Calculated properties

compound, case, functional, remark, result
"Pb-doped m-Hf0.5Zr0.5O2 (P21/c), 9.38 cat% Pb, with 4.69% compensating O vacancies", "zero pressure, one Zr15Hf14Pb3O61 SQS", HSE06, not checked against measurements, computed band gap (counting any defect levels) 3.9 eV
reaction Ru(C2H5)Cp(CO)2* + O* → Ru(C2H5)Cp(CO)* + CO2* on Ru(0001) precovered with 7.5 O per nm², slab area 1.59 × 10⁻¹⁴ cm² per cell, harmonic transition-state theory on r2SCAN+rVV10//rev-vdW-DF2, "the same calculation in rev-vdW-DF2 missed its lab check on clean surfaces' barriers; an adsorbed state may be short-lived; the barrier may be too low, as DFT didn't follow the whole path; may be too fast, as any rise to the separated fragments isn't counted", "log10 of the forward rate constant in s⁻¹ (200 °C, per site at unit coverages) -3.7; log10 of the forward rate constant in s⁻¹ (300 °C, per site at unit coverages) -0.7; log10 of the forward rate constant in s⁻¹ (400 °C, per site at unit coverages) 1.4"